First-principles data

[r²SCAN] (100) MnCo2Al3 surface (space group P4/mmm, tetragonal), terminated by a half layer of MnCo2, with 3 Al beneath: shift of the outer Mn atoms toward the vacuum, relative to the slab midplane = 0.25 angstrom, shift of the outer Co atoms toward the vacuum, relative to the slab midplane = 0.01 angstrom
[r²SCAN] (201) TcP3 surface (space group Pnma, orthorhombic), P-terminated, with P, P and P beneath: shift of the outer P atoms toward the vacuum, relative to the slab midplane = -0.47 angstrom
[r²SCAN] (001) BaRuRhGe2 surface (space group I-4m2, tetragonal), terminated by a half layer of Ba, with Ge beneath: shift of the outer Ba atoms toward the vacuum, relative to the slab midplane = -0.36 angstrom
[r²SCAN] (10-10) hexagonal Ti5Si3 surface, Si-terminated, with Ti beneath: shift of the outer Si atoms toward the vacuum, relative to the slab midplane = -0.01 angstrom
[r²SCAN] Y3Si (space group Pnma), (100) surface, ending in 2 Y over Si: shift of the outer Y atoms toward the vacuum, relative to the slab midplane = -0.51 angstrom
[r²SCAN] Fe6Si (space group R-3m), (10-11) surface, ending in half a plane of Si over Fe: shift of the outer Si atoms toward the vacuum, relative to the slab midplane = -0.23 angstrom
[r²SCAN+rVV10] InGeSe3 (space group P-31m), (0001) surface, ending in 3 Se over Ge: shift of the outer Se atoms toward the vacuum, relative to the slab midplane = 0.00 angstrom
[r²SCAN] (100) lacunar spinel GaTi4S8 surface, terminated by 2 S, with 2 S and 2 Ti beneath: shift of the outer S atoms toward the vacuum, relative to the slab midplane = 0.09 angstrom
[r²SCAN] MgAl2O4 (space group Cmcm), (001) surface, ending in half a plane of O over Al: shift of the outer O atoms toward the vacuum, relative to the slab midplane = -0.04 angstrom
[r²SCAN] Sr2PtIrO6 (space group C2/m), (110) surface, ending in half a plane of Pt over O: shift of the outer Pt atoms toward the vacuum, relative to the slab midplane = -0.46 angstrom
[r²SCAN+U] (001) Sr2La2Cr3MoO12 surface (space group C2/m, monoclinic), terminated by a half layer of Cr, with O beneath: shift of the outer Cr atoms toward the vacuum, relative to the slab midplane = -0.42 angstrom
[r²SCAN+rVV10] (011) SrYAgTe3 surface (space group Cmcm, orthorhombic), Ag-terminated, with Te beneath: shift of the outer Ag atoms toward the vacuum, relative to the slab midplane = -0.29 angstrom
[r²SCAN+U] Cu2Mn3O8 (space group C2/m), (110) surface, ending in O over O and Cu: shift of the outer O atoms toward the vacuum, relative to the slab midplane = 0.10 angstrom
[r²SCAN+rVV10] Bi3AsS6 (space group Cmc21), (130) surface, ending in 2 S over Bi: shift of the outer S atoms toward the vacuum, relative to the slab midplane = -0.41 angstrom
[r²SCAN] Mg3Pd4In (space group I4/mmm), (001) surface, ending in half a plane of MgIn over 2 Pd: shift of the outer Mg atoms toward the vacuum, relative to the slab midplane = -0.23 angstrom, shift of the outer In atoms toward the vacuum, relative to the slab midplane = -0.20 angstrom
[r²SCAN+rVV10] (101) C10H4O4Pb surface (space group P-1, triclinic), PbO-terminated, with PbH8C19O5 beneath: shift of the outer Pb atoms toward the vacuum, relative to the slab midplane = -0.08 angstrom, shift of the outer O atoms toward the vacuum, relative to the slab midplane = -0.03 angstrom
[r²SCAN] (101) FeGa4Al surface (space group I4/mcm, tetragonal), terminated by a half layer of Ga2Al, with Ga beneath: shift of the outer Al atoms toward the vacuum, relative to the slab midplane = -0.10 angstrom
[r²SCAN] Y6Al2O (space group Fm-3m), (111) surface, ending in half a plane of O over Y3Al: shift of the outer O atoms toward the vacuum, relative to the slab midplane = -0.42 angstrom
[r²SCAN] MgNbPd6 (space group P4/mmm), (101) surface, ending in half a plane of MgPd over 2 Pd: shift of the outer Mg atoms toward the vacuum, relative to the slab midplane = -0.17 angstrom, shift of the outer Pd atoms toward the vacuum, relative to the slab midplane = -0.12 angstrom
[r²SCAN] (111) Ba2IrPtZn6 surface (space group Fm-3m, cubic), terminated by a half layer of Pt, with BaZn3 beneath: shift of the outer Pt atoms toward the vacuum, relative to the slab midplane = -0.61 angstrom
[r²SCAN+rVV10] (01-11) GaGeSb surface (space group P-3m1, trigonal), GaGeSb-terminated, with GaGeSb beneath: shift of the outer Ga atoms toward the vacuum, relative to the slab midplane = -0.47 angstrom, shift of the outer Sb atoms toward the vacuum, relative to the slab midplane = 0.38 angstrom, shift of the outer Ge atoms toward the vacuum, relative to the slab midplane = 0.02 angstrom
[r²SCAN] (103) Sr3Ru2O7 surface (space group I4/mmm, tetragonal), terminated by a half layer of O, with Sr beneath: shift of the outer O atoms toward the vacuum, relative to the slab midplane = -0.21 angstrom
[r²SCAN+rVV10] SrGa2Se4 (space group Cccm), (001) surface, ending in half a plane of Sr over Se: shift of the outer Sr atoms toward the vacuum, relative to the slab midplane = -0.61 angstrom
[r²SCAN] (100) La3C3Cl2 surface (space group P21/c, monoclinic), Cl-terminated, with Cl and La beneath: shift of the outer Cl atoms toward the vacuum, relative to the slab midplane = -0.10 angstrom